* La$_2$Zn$_3$Ge$_6$ [Cmcm, no. 63], crystal structure from r2SCAN, cell edges c, a, b in order of increasing length: PBEsol product ρλ of resistivity and mean free path (constant mean free path, along a) 25.0 ×10⁻¹⁶ Ω m², product ρλ of resistivity and mean free path (constant mean free path, along b) 78.3 ×10⁻¹⁶ Ω m², product ρλ of resistivity and mean free path (constant mean free path, along c) 24.5 ×10⁻¹⁶ Ω m², product ρλ of resistivity and mean free path (constant mean free path, from the conductivity's mean over directions) 32.1 ×10⁻¹⁶ Ω m²
* pyrite-type NiAs2 [Pa-3], r2SCAN structure: LAK product ρλ of resistivity and mean free path (constant mean free path) 50.1 ×10⁻¹⁶ Ω m²
* Cu2Al3 [P-3m1]: PBEsol (remark: not checked against measurements) product ρλ of resistivity and mean free path (constant mean free path, along a) 12.6 ×10⁻¹⁶ Ω m², product ρλ of resistivity and mean free path (constant mean free path, along c) 14.4 ×10⁻¹⁶ Ω m², product ρλ of resistivity and mean free path (constant mean free path, averaged over directions) 13.2 ×10⁻¹⁶ Ω m²
* La$_7$Ni$_{16}$ [I$\bar{4}$2m, no. 121], cell and coordinates from the r²SCAN meta-GGA: LAK product ρλ of resistivity and mean free path (constant mean free path, along a) 34.0 ×10⁻¹⁶ Ω m², product ρλ of resistivity and mean free path (constant mean free path, along c) 30.4 ×10⁻¹⁶ Ω m², product ρλ of resistivity and mean free path (constant mean free path, from the conductivity's mean over directions) 32.7 ×10⁻¹⁶ Ω m²
* BaCu2Sb2 [P4/nmm], r2SCAN structure: LAK product ρλ of resistivity and mean free path (constant mean free path, along a) 15.0 ×10⁻¹⁶ Ω m², product ρλ of resistivity and mean free path (constant mean free path, along c) 55.1 ×10⁻¹⁶ Ω m², product ρλ of resistivity and mean free path (constant mean free path, from the conductivity's mean over directions) 19.8 ×10⁻¹⁶ Ω m²
* LaRhSn [P$\bar{6}$2m, no. 189], cell and coordinates from the r²SCAN meta-GGA: PBEsol product ρλ of resistivity and mean free path (constant mean free path, along a) 22.2 ×10⁻¹⁶ Ω m², product ρλ of resistivity and mean free path (constant mean free path, along c) 18.3 ×10⁻¹⁶ Ω m², product ρλ of resistivity and mean free path (constant mean free path, from the conductivity's mean over directions) 20.7 ×10⁻¹⁶ Ω m²
* Li$_2$In [Cmcm, no. 63], crystal structure from r2SCAN, cell edges c, a, b in order of increasing length: LAK product ρλ of resistivity and mean free path (constant mean free path, along a) 15.7 ×10⁻¹⁶ Ω m², product ρλ of resistivity and mean free path (constant mean free path, along b) 20.5 ×10⁻¹⁶ Ω m², product ρλ of resistivity and mean free path (constant mean free path, along c) 12.0 ×10⁻¹⁶ Ω m², product ρλ of resistivity and mean free path (constant mean free path, from the conductivity's mean over directions) 15.3 ×10⁻¹⁶ Ω m²
* AuCu3-type YSn3 [Pm-3m]: RPBE (remark: not checked against measurements; the phonons aren't converged) product ρλ of resistivity and mean free path (constant mean free path) 9.60 ×10⁻¹⁶ Ω m²
* Lu$_2$NiSn$_6$ [Cmmm, no. 65], r2SCAN cell and atomic positions, with b > c > a: PBEsol product ρλ of resistivity and mean free path (constant mean free path, along a) 12.6 ×10⁻¹⁶ Ω m², product ρλ of resistivity and mean free path (constant mean free path, along b) 38.5 ×10⁻¹⁶ Ω m², product ρλ of resistivity and mean free path (constant mean free path, along c) 16.3 ×10⁻¹⁶ Ω m², product ρλ of resistivity and mean free path (constant mean free path, from the conductivity's mean over directions) 18.0 ×10⁻¹⁶ Ω m²
* β-YAl$_3$, cell and coordinates from the r²SCAN meta-GGA: LAK product ρλ of resistivity and mean free path (constant mean free path, along a) 20.1 ×10⁻¹⁶ Ω m², product ρλ of resistivity and mean free path (constant mean free path, along c) 17.9 ×10⁻¹⁶ Ω m², product ρλ of resistivity and mean free path (constant mean free path, from the conductivity's mean over directions) 19.3 ×10⁻¹⁶ Ω m²
* YCI [C2/m, no. 12], r²SCAN geometry, b < a < c setting: r2SCAN+SOC (remark: without dispersion, so weakly bound layers or chains may lie too far apart) product ρλ of resistivity and mean free path (constant mean free path, from the conductivity's mean over directions) 36.5 ×10⁻¹⁶ Ω m²
* SrPd$_5$ [P6/mmm, no. 191], cell and coordinates from the r²SCAN meta-GGA: r2SCAN product ρλ of resistivity and mean free path (constant mean free path, along a) 13.0 ×10⁻¹⁶ Ω m², product ρλ of resistivity and mean free path (constant mean free path, along c) 7.28 ×10⁻¹⁶ Ω m², product ρλ of resistivity and mean free path (constant mean free path, from the conductivity's mean over directions) 10.3 ×10⁻¹⁶ Ω m²